At the PBE0-D4//rev-vdW-DF2 level, solid Ta(C5Me5)2H3 (molecular crystal, space group P21/c, 8 formula units per primitive cell) (remark: the same calculation in rev-vdW-DF2 missed its lab check on differences between like compounds) shows a ΔE_sub (static, no vibrations) of 98.8 kJ mol⁻¹, an enthalpy of sublimation at 298 K, estimated as the static sublimation energy minus 2RT of 93.9 kJ mol⁻¹ and a D4 term of the sublimation energy excluding zero-point and thermal effects of 116.1 kJ mol⁻¹. According to HSE06 hybrid DFT, a Ga monovacancy adjacent to Se replacing As in zinc-blende GaAs (F-43m) (charge -1, spin 1/2, about Cs symmetry, nucleus: Ga with 4 As at 2.46 to 2.50 Å, 2.47 Å from the atom with the most spin, mean of 2 alike) (remark: probably depends on the cell's size; the isotropic part lacks core polarization) has a ⁶⁹Ga isotropic hyperfine coupling of 23.7 MHz and a ⁶⁹Ga anisotropic hyperfine parameter b (A∥ = a + 2b) of 10.7 MHz. At the PBE0-D3(BJ)/SMD//B3LYP-D4 level, the aqueous SiF3-OSi(OH)3 + F⁻ reaction (Si–O cleavage, SiO2 cluster model) (no further explicit waters, etchant at 1 mol/L, associative path) (remark: this method missed its lab check; no saddle was found, so a constrained structure stands in for it; in ωB97M-V/SMD it lies below a neighboring minimum, so is no barrier from that side; with so few waters the separated reactants lie too high, so the etchant seems too reactive) shows a ΔG(isolated reactants → transition state 2) for cleavage of the Si–O bond at 25 °C of 29.3 kJ mol⁻¹. According to r2SCAN on HSE06 geometries, an O monovacancy adjacent to Si replacing Hf in ordered Hf0.5Zr0.5O2 (Pc) (polar orthorhombic phase, Hf and Zr in alternate (001) planes, charge -1, spin 1/2, on the O site with 2 Hf and 1 Zr at a mean 2.11 Å, about C1 symmetry, nucleus: O with 2 Zr at 2.07 to 2.12 Å and 1 Hf at 2.13 Å, 2.77 Å from the atom with the most spin) has a net spin within the atom's Voronoi cell of 0.031 electrons. According to DLPNO-CCSD(T)/CBS//B3LYP-D4 plus ωB97M-V/SMD solvation, Si–C bond cleavage by HF in the low-k organosilicate cluster model Si(OH)F2-CH3 in aqueous solution (3 further explicit waters, etchant at 1 mol/L, associative path) (remark: this method missed its lab check) has a ΔG of the product complex vs. separated reactants (25 °C) of -70.1 kJ mol⁻¹. At the PBEsol on HSE06 geometries level, vanadium replacing La in hexagonal La2O3 (P-3m1) (charge +1, spin 1/2, about Cs symmetry, nucleus: O with 1 V at 1.86 Å and 3 La at 2.56 to 2.62 Å, 1.86 Å from the atom with the most spin) shows an isotropic ¹⁷O HFCC of 2.29 MHz, an anisotropic ¹⁷O hyperfine coupling constant b (A∥ = a + 2b) of -8.63 MHz, a ¹⁷O NQCC of -1.52 MHz and a net spin within the atom's Voronoi cell of 0.048 electrons. According to BEEF-vdW + harmonic transition-state theory on rescaled rev-vdW-DF2 geometries and vibrations, N penetration into Mo(100) (the most weakly bound atom of an adsorbed layer of 10.1 N atoms/nm² (8 per cell), with the others left on the surface, from its most stable site up to 2.15 Å deep to that 2.15 to 4.3 Å deep) (remark: not checked against measurements) has a log₁₀(k/s⁻¹) at 200 °C of -6.5, a log₁₀(k/s⁻¹) at 300 °C of -3.1 and a log₁₀(k/s⁻¹) at 400 °C of -0.8. At the optB88-vdW//rev-vdW-DF2 level, SiH2CH3(ads) → SiHCH3(ads) + H(ads) on tetragonal MoSi2(110) (Mo/Si termination) (remark: not checked against measurements) shows an energy change of the surface reaction, each species adsorbed on its own of -0.24 eV. At the r2SCAN meta-GGA level, a Ga DB (As_2O back-bonded) near Al2O3/GaAs(001) with Ga termination (0.8 Å into the GaAs from interface 1, the upper cation-terminated (001) face of GaAs against Al2O3, total charge 0, reaction: among the atoms of Ga-H + H′2, a step that breaks Al-H and H-H and forms Ga-H and H-H) (remark: one path at one site in one model; a more direct path may be much lower; a doubtful saddle; no saddle lies above both ends; not checked against measurements) shows an energy of the transition state relative to the final state of 1.02 eV. At the B2GP-PLYP-D3(BJ)//ωB97X-D3(BJ) level, the gas-phase dissociative electron attachment e⁻ + YCl2(NHtBu) → YCl(NHtBu)⁻ + Cl (remark: not checked against measurements) shows a reaction threshold energy from thermochemistry at 0 K of 4.26 eV. At the r2SCAN-D4/SMD//B3LYP-D4 level, the aqueous cleavage of the Si-Si bond of SiHF-Si on an edge of a ten-atom cage cut from silicon and capped with H, as on a (100) face (a cluster model of silicon) by HF with H3O⁺ (3 further explicit waters, etchant at 1 mol/L, its parts already together, associative path) (remark: this method missed its lab check; the change with temperature is unreliable; B3LYP-D4 and ωB97M-V disagree, so the saddle may be misplaced) shows a base-10 logarithm of the per-bond Eyring rate in s⁻¹ at 80 °C and a pre-associated etchant concentration of 1 mol L⁻¹ of -3.6. At the DFT (PBEsol) level, grain boundary diffusion of Si along the Σ3(111)[1-10] symmetric tilt boundary of fcc Al (remark: the same calculation in r2SCAN missed its lab check) shows a segregation energy from the Al lattice interior, most stable bulk site as reference (negative = stable segregation) of -0.02 eV. According to PBE0-D3(BJ)/SMD//B3LYP-D4, the Hf(OH)3-NHHf(OH)3 + HF reaction in water (Hf–N cleavage, cluster model of an oxidized Hf nitride surface) (3 further explicit waters, etchant at 1 mol/L, a path on which the metal first binds the new group) (remark: this method missed its lab check; includes the metal's uptake of water; the metal may hold too few waters; forms with a further bridge, which can be much lower, were left out) has a Gibbs free energy of the intermediate (bond intact, new non-water ligand on the metal) relative to the separated reactants at 25 °C of -184.6 kJ mol⁻¹. According to RPBE on r2SCAN+rVV10 geometries, isolated Re atom on substrate-free 1H-MoSe2 single layer with two side-by-side through-thickness Se divacancies (remark: the same calculation in r2SCAN+rVV10 missed its lab check) has a −ΔE_ads at the most stable site, relative to the free atom of 5.10 eV and an energy at the most stable site relative to an adatom on the pristine sheet of -4.52 eV. According to ωB97M-V/C-PCM//B3LYP-D4 with no outer waters, the aqueous equilibrium [Zr(OH)2(H2O)6]²⁺ + C10H16N2O8 ⇌ [Zr(C10H14N2O8)(H2O)2]²⁺ + 6 H2O (ligand, in any protonation state: ethylenediaminetetraacetate) (remark: not checked against measurements, and ωB97M-V/SMD's mean absolute error on binding constants is 9.3 log units) has a log Keq at 25 °C of 24.6. At the B3LYP-D4/C-PCM with no outer waters level, aqueous-phase [Zr(C4H5NO4)(OH)2(H2O)2] (pentagonal bipyramidal, singlet, ligand bound by 1 amine N and 2 carboxyl O; ligand, in any protonation state: iminodiacetate) shows a largest Zr–Ow bond distance of 2.338 Å. According to rev-vdW-DF2, the band of the N-H stretch of hydrogen-bonded NH bonded to three Al (one mode per cell) at the reacting site before the step N-H* + N-Hf(NH2)3* → (N)2Hf(NH2)2* + NH3 (earlier: HfCl4 binds at N-H and loses Cl as HCl, then NH3 replaces the grafted group's Cl with NH2, releasing HCl (three times)) on (10-10) surface of AlN with one NH2 group bonded to each outermost aluminum and one hydrogen atom to each outermost nitrogen (0.9 nm² cell) (remark: not checked against measurements) has an out-of-plane IR intensity per cell of 26 km/mol. At the r2SCAN meta-GGA level, K diffusion via vacancies in Rh1 Si1 (Pnma) (on Si's site, paired with a vacancy of Si, axes b < a < c) shows a Bader charge of K in the lowest-energy configuration of 0.64 e, a magnetic moment of K in the lowest-energy state of 0 μB, a ΔV_rel (ground state) of 6.9 Å3, a shortest K-Rh distance in the lowest-energy state of 2.63 Å and a shortest K-Si distance in the lowest-energy state of 3.09 Å. According to rev-vdW-DF2, an ordered monolayer of the phosphonic acid C11H26NO3P (R-PO(OH)2 → RPO3H* + ½ H2, R = 11-aminoundecyl) on bare W(110) (3.54 molecules per nm², 1 per cell) has a number of gauche dihedrals in the tail chains of 0 per cell, a mean number of surface anchoring bonds of 2 per molecule and a mean d(O_mol–W_surf) of 2.14 Å. According to r2SCAN molecular dynamics, the As primary knock-on atom (PKA) in Al1 As1 (F-43m) (bonded to 4 Al, 144-atom cell at 0 K, kicked about 3° off [110], 33° from pointing at a bonded neighbour, on a line that passes 0.2 Å from the As atom 4.0 Å ahead) (remark: not checked against measurements; from the kinematics of one head-on collision with a free atom) has a kinematic threshold energy Eth of incident H ions for any lasting lattice damage of 594 eV, a kinematic threshold energy Eth of incident He ions for any lasting lattice damage of 161 eV, a kinematic threshold energy Eth of incident B ions for any lasting lattice damage of 70.6 eV, a kinematic threshold energy Eth of incident F ions for any lasting lattice damage of 48.2 eV, a kinematic threshold energy Eth of incident Ar ions for any lasting lattice damage of 34.3 eV and a kinematic threshold energy Eth of incident As ions for any lasting lattice damage of 31.1 eV. At the r2SCAN ΔSCF on HSE06 geometries level, a Ga atom (bonded to 1 H at 1.66 Å, 3 N at 1.97 to 2.04 Å and 1 O at 2.01 Å; bonded to the added H; 0.8 Å into the Al0.25Ga0.75N from the interface at the Ga face (0001) of Al0.25Ga0.75N) at interstitial H (charge -1; 0.3 Å into the amorphous Al2O3 from the interface at the Ga face (0001) of Al0.25Ga0.75N) in a stack of Al2O3/Al0.25Ga0.75N(0001) (remark: atoms' shifts narrowly missed their lab check; one small model of the interface; the glass has partly ordered) shows a Ga 2p binding energy shift referenced to the average in the interior of defect-free Al0.25Ga0.75N of -0.39 eV. At the r2SCAN meta-GGA level, an O atom (bonded to 2 In, 1 Ga and 1 Zn; to 2 In and 1 Ga without the defect; 3.84 Å from the defect) at an O vacancy (charge 0; the missing O was bonded to 1 In, 1 Ga and 2 Zn; nearest metals Ga at 1.7 Å, Zn at 2.0 Å, In at 2.4 Å, Zn at 2.5 Å and Ga at 3.2 Å) in amorphous indium gallium zinc oxide with an atomic ratio of In:Ga:Zn = 3:2:1 (remark: not checked against measurements; a learned potential made the glass; with the core hole its sign may differ) shows an initial-state oxygen 1s core-electron binding energy minus its mean value in the film without defects of 0.25 eV and an initial-state O 1s core-level binding energy shift relative to the same atom in the defect-free structure of 0.31 eV. According to r2SCAN with HSE06 band edges, Br replacing O in MgAl2O4 spinel (Fd-3m) (in the growth that favours it most, with chemical potentials relative to the elements of -2.21 eV for Br and -5.51 eV for O) (remark: not converged with the cell's size; the defect may not keep this charge in a larger cell; an unsure finite-size correction; not checked against measurements) has a formation energy (charge +3, Fermi level at VBM) of -0.85 eV. At the PBEsol at r2SCAN's lattice level, Sc replacing Si adjacent to B replacing Si in 4H-SiC (P63mc) (4H polytype, charge 0, C1 symmetry, local vibrational mode: the 2nd highest of 3, mostly of atoms other than the defect's B, in a phonon gap) (remark: its lab check passed, but had no case like this) shows an ω_harm of 670 cm-1.